HfTi3S4O4 in #65
functional: SevenNet-l3i5 (machine-learned potential)
remark: doubtful: the cell and its end members may not have kept one structure
enthalpy of mixing ΔH_mix from the Cmmm end members HfTi3O8 and HfTi3S8: 193.0 meV atom⁻¹